Calculated properties

Crystal  Space group  System  Functional  Remark  on-site IFC along the stiffest principal axis (rest of the lattice fixed) [eV/Å²]  on-site force constant along the intermediate principal axis (all other atoms fixed) [eV/Å²]  on-site force constant along the softest direction (all other atoms fixed) [eV/Å²]
InGaZnO$_{4}$  P2/m  complex formed by a nitrogen dopant on an oxygen site and a nitrogen dopant on an oxygen site, Ga and Zn ordered in rows, charge +3, C1 symmetry, atom: the other of the defect's two N, with 1 N and 1 Ga as neighbours  r²SCAN  further local modes may be missing  90.3  12.7  2.83